DFT results

Compound & Symmetry & Functional & Calculated E$_g$^dir [eV] \\
\hline
Ba2ThSe4 & Pbam & HSE06 & 2.83 \\